gas-phase reaction Al(CH3CH(CH3)O)(CH3)2 + Si(OH)(NH2)3 → Al(OSi(NH2)3)(CH3)2 + CH3CH(CH3)OH, second reactant: a molecular model of a silanol on nitride; surface modeled: silicon nitride by r2SCAN-D4//ωB97X-D3(BJ) (remark: not checked against measurements; the new group bends back onto the metal, which a surface may not allow) → reaction enthalpy ΔHr (298 K) -63.9 kJ mol⁻¹